Within hybrid DFT (HSE06), the (1 1 0) face of Y<sub>8</sub>Zn<sub>2</sub>In [C2/m] (film thickness 14.4 Å) is found to have a theoretical band gap E<sub>g</sub> of 0.00 eV.
Sr2MgZn [P4/mmm] was studied in r²SCAN+SOC, where its theoretical band gap E<sub>g</sub> equals 0.00 eV.
The (1 0 0) face of RbLiWO<sub>4</sub> [I-4] (film thickness 14.4 Å) was studied in hybrid DFT (HSE06), where its theoretical band gap E<sub>g</sub> equals 5.85 eV.
A (100)-oriented film of ScHfSn (~8 Å thick ({110} of the parent tetragonal lattice), outermost Sc replaced by Ti) was studied in DFT-PBEsol, where its theoretical band gap E<sub>g</sub> equals 0.00 eV.
LiVOsSn [F-43m] was studied in DFT (r2SCAN), where its theoretical band gap E<sub>g</sub> equals 0.39 eV.
Within hybrid DFT (HSE06), TeSeO4 [Ima2] is found to have a theoretical band gap E<sub>g</sub> of 4.13 eV.
Within r²SCANh, FrLi<sub>2</sub>P [Pmmn] is found to have a theoretical band gap E<sub>g</sub> of 1.50 eV.
Within hybrid DFT (HSE06), a sheet of SnGeTe2 [Pmc21] (2 layers) (remark: doubtful: the cells may differ in a second way, such as a distortion that only some of them made, so their differences needn't come from the stated change) is found to have a theoretical band gap E<sub>g</sub> of 0.76 eV.
Mn<sub>4</sub>Rh<sub>4</sub>CoIr<sub>3</sub>Si<sub>4</sub> [P-43m] was studied in DFT-PBEsol, where its theoretical band gap E<sub>g</sub> equals 0.00 eV.
Within hybrid DFT (HSE06), the (0 0 1) face of NiTi<sub>2</sub>O<sub>5</sub> [Cmcm] (film thickness 9.8 Å) is found to have a theoretical band gap E<sub>g</sub> of 3.57 eV.
The (1 0 0) face of BaMgAg [I4/mmm] (film thickness 11.8 Å) was studied in hybrid DFT (HSE06), where its theoretical band gap E<sub>g</sub> equals 0.00 eV.
The (1 1 0) face of TiNi<sub>2</sub>Cu [P4/mmm] (film thickness 8.6 Å) was studied in HSE12, where its theoretical band gap E<sub>g</sub> equals 0.00 eV.